Computed values

Q: What does rev-vdW-DF2 give for an ordered monolayer of the phosphonic acid C12H27O3P (R-PO(OH)2 → RPO3* + H2, R = dodecyl) on clean Cu(111) (5.21 × 10¹⁴ molecules/cm², 2 per cell) (remark: this kind of calculation missed its lab check; includes a rearrangement of the surface; without spin, though the layer may be magnetic)?
A: The height of the monolayer's topmost atom above that of the uncoated surface, excluding hydrogen atoms is 16.9 angstrom.

Q: What does r²SCAN on HSE06 geometries give for P(O) in monoclinic InGaZnO4 (space group P2/m, #10) (Ga and Zn ordered in rows, charge 0, spin 1/2, on the O site with 2 Ga and 2 Zn at a mean 2.03 Å, about Cs symmetry, nucleus: O with 1 Ga at 1.90 Å and 3 In at 2.18 to 2.24 Å, 3.09 Å from the atom with the most spin, mean of 2 alike) (remark: this charge is never the stable one)?
A: The C_Q(¹⁷O) is -1.61 MHz and the atomic spin population (Voronoi partitioning) is 0.024 electrons.

Task: estimate the DFT-r2SCAN result for interstitial H next to interstitial O in HfZrO4 (space group Pc) (polar orthorhombic phase, Hf and Zr in alternate (001) planes, charge -3, C1 symmetry, local vibrational mode: the 2nd highest of 4).
Answer: Δω_harm (H→D at the defect) -339.5 cm⁻¹ and ratio of harmonic wavenumbers before and after replacing the H atom in the defect with deuterium 1.378

Q: What does HSE06 (partly with r²SCAN force constants) + T-matrix and Boltzmann transport give for As on N's site in wurtzite AlN (space group P63mc) (neutral, 1e20 defects/cm³, averaged over directions) (remark: the same calculation in r2SCAN missed its lab check)?
A: The lattice thermal conductivity κ_L at 300 K in the mass-only approximation for defect scattering is 165 W/mK and the lattice thermal conductivity κ_L at 300 K including only the force-constant perturbation of the defect is 193 W/mK.

Q: What does r²SCAN+rVV10//rev-vdW-DF2 give for hydrogen adatom layer on the silicon-terminated (111) surface of TiSi2 in the C54 structure (surface cell area 1.36 nm²) (remark: not checked against measurements)?
A: The mean reaction energy per adsorbate for forming the adlayer from H2(g), at 0.7 nm⁻² is -0.31 eV and the mean reaction energy per adsorbate for forming the adlayer from H2(g), at 4.4 nm⁻² is -0.29 eV.

Q: What does r²SCAN-D4//ωB97X-D3(BJ) give for the gas-phase dissociative ionization e⁻ + MoO2(acac)2 → MoO2(acac)⁺ + acac + 2 e⁻ (acac: acetylacetonato) (remark: not checked against measurements)?
A: The reaction threshold energy from thermochemistry at 0 K is 10.25 eV.

Q: What does r²SCAN+rVV10 give for a 5-atom ruthenium nucleus on the clean MgO(100) surface (unreacted with the surface) (remark: this method missed its lab check; the flat form isn't level)?
A: The energy of the heaped or upright form less the flat-lying form is -1.97 eV.

Task: estimate the optB88-vdW//r²SCAN+rVV10 result for the reaction MoCl5 → MoCl4* + Cl* at a full inhibitor layer of N,N-dimethylaniline (bound by PhNMe2 → C8H10N* + ½ H2; 2.0 per nm²), less one molecule per cell, on bare Mo(110) (1.54 nm² cell) (remark: not checked against measurements; other bonds change too).
Answer: ΔE_rxn (separated reactants → adsorbed products) -7.08 eV

Task: estimate the HSE06 ΔSCF on r²SCAN geometries result for an O atom (neighbours Ga at 1.93 Å (which has 5 O), Zn at 2.00 Å (5 O), Zn at 2.01 Å (4 O), Zn at 2.06 Å (4 O)) in a-GaZnO (Ga:Zn = 1:1) (defect-free, melt-quenched sample 2) (remark: not checked against measurements; a learned potential made the glass).
Answer: O 1s BE shift vs. mean O BE of the defect-free film -0.23 eV

Q: What does r²SCAN+rVV10 give for the reaction [C4H9O3P]H* + MoCl5 → [C4H9O3P]MoCl4* + HCl at a full inhibitor layer of butylphosphonic acid (bound by BuPO3H2 + OH* → PC4H10O3* + H2O; 4.7 per nm²) on amorphous Ta2O5 with 4.7 OH per nm² (1.27 nm² cell) (remark: not checked against measurements; an unconfirmed saddle; one patch of a glass that a learned potential made; the slab has a lower form)?
A: The ΔE‡ relative to the separated reactants is 1.74 eV and the activation barrier from the adsorbed state is 2.36 eV.

Q: What does harmonic transition-state theory on rev-vdW-DF2 give for the surface reaction CH3N(CH3)NH* → N(CH3)2* + NH* on the N termination of ε-phase TaN(10-11) (remark: this method missed its lab check on barriers)?
A: The log10 of the forward rate constant in s⁻¹ at 200 °C is 11.3, the log10 of the forward rate constant in s⁻¹ at 300 °C is 11.8, the log10 of the forward rate constant in s⁻¹ at 400 °C is 12.1 and the log10 k_b (s⁻¹ per site, unit coverages) at 300 °C is -11.5.

Task: estimate the RPBE//rev-vdW-DF2 result for NH2* on Ru(10-11) (surface cell area 0.93 nm²).
Answer: mean energy of formation per adsorbate from NH3(g) and H2(g) at 15.1 per nm² 0.70 eV

Q: What does LAK on r²SCAN geometries give for a Ga atom (bonded to 4 O; 3.24 Å from the defect) at interstitial H (charge +1; as a hydroxyl; nearest metals Zn at 2.5 Å, In at 2.6 Å, In at 2.9 Å, In at 3.1 Å and Ga at 3.2 Å) in amorphous indium gallium zinc oxide with an atomic ratio of In:Ga:Zn = 4:2:3 (remark: such values missed their lab check; a learned potential made the glass)?
A: The gallium-71 quadrupolar coupling C_Q is 16.1 MHz.

Q: What does optB88-vdW//rev-vdW-DF2 give for the reaction Pt(acac)2* + H* → Pt(acac)* + Hacac* on Si-terminated PtSi(011) (axes b < a < c) (Hacac: acetylacetone (enol), acac: acetylacetonate) (remark: this method puts whole depositions too far uphill)?
A: The reaction energy at infinite separation of the adsorbed species is -2.54 eV.

Q: What does ωB97M-V//ωB97X-D3(BJ) give for the gas-phase dissociative ionization e⁻ + Zr(OMe)2 → Zr(OMe)⁺ + OCH3 + 2 e⁻ (remark: not checked against measurements; a ground state's spin is unsure; spin-contaminated)?
A: The reaction threshold energy from thermochemistry at 0 K is 10.86 eV.

Q: What does HSE06 (partly with r²SCAN force constants) + T-matrix and Boltzmann transport give for interstitial F in zinc-blende GeSi (space group F-43m) (ordered model, charge -1, no free-carrier scattering, 1e20 defects/cm³, 300 K, relaxation-time approximation) (remark: the same calculation in r2SCAN missed its lab check on dopants that give free carriers; the real, disordered material conducts heat much less well)?
A: The ν at 50% cumulative κ_L is 1.8 THz and the phonon mean free path Λ corresponding to a normalized cumulative thermal conductivity of 50% is 910 nm.